Simulation summary

Calculations on PbCe₂N₂ in I4/mmm, No. 139 with r2SCAN yield an energy of formation of -1.3 eV per atom.

With r2SCAN, we obtain for SmPt₂Si₂ in I4/mmm, No. 139 a density of 11.34 g/cm³, an energy above competing phases of 81 meV/atom and a states at Fermi level of 0.52 per eV per atom.

With HSE06, we obtain for Cs₂PdCl₄ in I4/mmm, No. 139 a computed least direct gap of 3.39 eV.

With r2SCAN+rVV10, we obtain for hexagonal WC in P-6m2, No. 187 an energy of formation of -0.2 eV per atom. Experimentally, it has a formation enthalpy of -40.041 kJ/mol (298 K).

Calculations on GdPd₂Al₃ in P6/mmm, No. 191 with r2SCAN (remark: the magnetic order is undecided) yield a largest atomic moment of 7.11 μB, a magnetisation of 0.00 T, a size of the spin polarisation at Fermi level of 0.0 % and a lead of parallel spins over the best other order of -4 meV per magnetic atom.

With r2SCAN ΔSCF with a full core hole, we obtain for the H₃C-Si(O)-Si-Cl dimer structure (ε = +1.5%) a Si 2p shift of the left atom of 0.72 eV and a Si 2p shift of the right atom of 0.82 eV.

Calculations on knock-on displacement of Tl in InP at a strain of +1% with VASP (LDA) yield a least electron energy that displaces of 579 keV, an energy of the Frenkel pair of 4.80 eV, a barrier against return of 0.328 eV and a pair's relaxation volume of -6.57 Å³.

With r2SCAN, we obtain for AcOBr in P4/nmm, No. 129 an electronic permittivity by r2SCAN of 4.12.

With our DFT code (PBEsol), we obtain for SiO2: α-quartz with 1 C, 1 Na and 1 O added, in charge state +1, structure 7fecce an energy from the start of -0.36 eV.

With r2SCAN+rVV10, we obtain for the (111) surface of LiLa2Ru in Fm-3m (remark: perhaps lowered by a distortion) a surface energy of 0.6 J/m².

Calculations on La₂NdAl₆ in P6/mmm, No. 191 with r2SCAN yield an energy of formation of -0.5 eV per atom.

Calculations on SmNiGe in Pnma, No. 62 with r2SCAN (remark: 4f levels left out) yield a computed band gap of 0.0 eV.

Calculations on Rb2CaHf8N12 in C2/m with r2SCAN yield a mean surface energy of the equilibrium shape of 0.79 J/m², a share of the equilibrium shape on its main form of face of 68 %, a flatness of the equilibrium shape of 4.08, an elongation of the equilibrium shape of 1.09, a sphericity of the equilibrium shape of 0.65 and a formation energy of a 5 nm particle of -1.575 eV per atom.

With the study of a defect (r2SCAN+rVV10, against HSE06's band edges), we obtain for indium incorporated on the cadmium sublattice (In_Cd) in Hg₂CdZnS₄ in I-4, No. 82 a defect's formation energy in mid-gap, under the growth that favours it of -0.34 eV.

Calculations on LiNdO₂ in Pnma, No. 62 with r2SCAN yield an energy of formation of -3.0 eV per atom.

With r2SCAN+U, we obtain for cubic perovskite BaFeO₃ an energy of formation of -2.2 eV per atom.

Calculations on CuFe₂S₆ in P2₁/c, No. 14 with r2SCAN+rVV10 yield a volume of 14 Å³ per atom.

Calculations on AgGaTeS in Cc, No. 9 with HSE06 yield a computed least direct gap of 1.63 eV.

Calculations on the Heusler Co₂TaSn(110) surface with r2SCAN yield a work function of 4.7 eV.

Calculations on the Rh₃TlB₂(0001) surface in P-6m2, No. 187 (different surface termination) with r2SCAN+rVV10 yield a surface energy of 1.7 J/m².

Calculations on Mg₂Zr₅C₄N₂ in P-3m1, No. 164 with r2SCAN yield a density of 5.43 g/cm³, a cohesive energy of 6.60 eV/atom and a states at Fermi level of 0.11 per eV per atom.

With VASP (PBE), we obtain for the cation-first InP-on-InAs heterojunction at a strain of −2% (remark: positive if it keeps its carrier in the second material) a valence band offset of 0.379 eV and a conduction band offset of 0.510 eV.

Calculations on CsTh3Sb4 in R-3m with PBE yield a density of 7.31 g/cm³, a cohesive energy of 4.58 eV/atom and a states at Fermi level of 0.37 per eV per atom.

Calculations on ScRu₄B₄ in I4₁/acd, No. 142 (compare: mixture) with RPBE against the same mixture yield an energy in RPBE above the mixture of its competing phases of 43 meV per atom.